formula & space group & lab value & method & remark & result \\
\hline
I4/mmm TiAl3 (001)/I-4 ZnGa2Se4 (100) Schottky contact & - & - & r²SCAN+rVV10 with HSE06 band edges & this method failed a lab check: a barrier's change between two metals on one substrate & electron barrier 1.18 eV; hole barrier 1.25 eV \\
Si1−xGex (x = 0.40625)/Si1−xGex (x = 0.21875) interface on a (001) Si0.75Ge0.25 substrate & - & - & HSE06 + SOC & - & electron barrier from the first layer into the second -0.116 eV; hole barrier from the first layer into the second 0.187 eV; calculated first layer's gap 0.951 eV; calculated second layer's gap 1.02 eV \\
Ba3Ca–HfO2 interface & - & - & r2SCAN & a learned potential made the glass; this method failed a lab check: effective work function on HfO₂ & effective work function 3.22 eV \\
2D heterostructure MoTe2/HfSe2 & - & - & r²SCAN+rVV10 & - & binding energy 15.7 meV/Å²; spacing 3.65 Å; interface dipole -0.125 eV \\
Nb/Si (111) interface & - & Nb on Si: Schottky barrier for electrons = 0.6 eV (1e+15 carriers per cm³, n-type, no sputter cleaning before Nb deposition), Schottky barrier for holes = 0.41 eV (p-type Si) & r²SCAN with HSE06 band edges & - & electron barrier 0.414 eV; hole barrier 0.705 eV \\
Al2Si2O7 & C2/c & Al2Si2O7 (metakaolinite): density = 2.6 g/cm³ (298 K) & r2SCAN & - & density 3.19 g/cm³; energy above competing phases 8 meV/atom; cohesive energy 6.46 eV/atom \\
Fm-3m PrN (100) grown on Fd-3m Si (100) & - & - & r²SCAN+rVV10 & - & shortest distance across 1.75 Å; interface dipole -2.06 eV \\
P21/m TiS3 (001) grown on R-3c Al2O3 (01-12) & - & - & r²SCAN+rVV10 & - & work of separation 0.460 J/m²; shortest distance across 2.76 Å; interface dipole -0.675 eV \\
Fm-3m HoTe (100)/Fm-3m CaS (100) Schottky contact & - & - & r²SCAN+rVV10 with HSE06 band edges & this method failed a lab check: a barrier's change between two metals on one substrate; 4f levels left out & electron barrier 0.902 eV; hole barrier 2.49 eV \\
Fm-3m BaSe(100) on P-4m2 CdZnTe2(100) [zincblende (110)] & - & - & r²SCAN+rVV10 with HSE06 band edges & - & valence offset (film less substrate) -0.733 eV; conduction offset (film less substrate) 0.405 eV \\
TiAl (101) bonded to AlF3 (01−12) (rhombohedral trifluoride structure) & - & - & r²SCAN+rVV10 & - & spacing 1.60 Å \\
R-3m MgB9N (0001) on Fdd2 PdF4 (100) & - & - & r²SCAN+rVV10 with HSE06 band edges & - & valence offset (film less substrate) 0.995 eV; conduction offset (film less substrate) 0.393 eV \\
Th2Co2Tl & Cmmm & - & r2SCAN & - & shear modulus 31 GPa; Young's modulus 85 GPa \\
P4/mbm V3B2 (100) grown on C2/c SrGa4O7 (100) & - & - & r²SCAN+rVV10 & this method failed a lab check: work of separation & work of separation 3.37 J/m² \\
1L ZrS2 contacted by Ta (110) & - & - & r²SCAN+rVV10 & the sheet didn't stay whole & unrelaxed work of separation 3.21 J/m²; spacing 1.90 Å; work function of the contact 4.93 eV; change of vacuum level on adding the sheet 0.186 eV \\
Fm-3m Pt (111) grown on Fd-3m ZrMo2 (111) & - & - & r²SCAN+rVV10 & - & work of separation 5.69 J/m²; shortest distance across 2.69 Å; contact potential 1.16 eV \\